Calculated properties

compound	space group	system	method	remark	result
orthorhombic WTi	Cmmm	under uniaxial strain of +1.2% in the [001] direction	PBEsol+SOC	-	DOS near EF (about ±0.2 eV) 1.412 states/eV per atom; average band velocity magnitude at EF 3.815 10⁵ m/s
rhombohedral ZnHgSSe	R3m	biaxially strained by +1.5% in the (0001) plane	optB88-vdW+U	-	computed smallest direct gap 0.246 eV
Li4AgF5	R-3m	+3% biaxial strain in the (0001) plane, other dimensions held	LDA	-	E_strain 9.089 meV/atom; average in-plane normal stress (+ tensile, − compressive) 5.219 GPa
orthorhombic Co5Ir	Amm2	biaxially strained by -2% in the (100) plane	SevenNet-l3i5 (machine-learned potential)	-	E_strain 12.70 meV/atom; average in-plane normal stress (+ tensile, − compressive) -9.164 GPa
orthorhombic GeSb2SeTe3	Imm2	P = 3 GPa	r²SCAN	-	V/N 29.2 A^3/atom
cubic ordered Mg0.75Zn0.25O	Pm-3m	-	PBEsol	-	bulk modulus K 168 GPa
rock-salt tin monophosphide	Fm-3m	under uniaxial strain of +1.5% in the [001] direction	PBEsol	without LO-TO splitting	highest-frequency Γ mode without LO–TO splitting 149 cm-1
trigonal Cr4Mo4CN7	P3m1	biaxially strained by +1% in the (0001) plane	PBE	doubtful	cell length a 2.812 Å; unit-cell parameter c 21.68 Å; ρ 7.851 g/cm^3; average nearest-neighbor distance ⟨dNN⟩ 2.089 Å; minimum first-shell coordination distance d_min of Cr 2.045 Å; maximum distance from Cr to its first-shell neighbors 2.074 Å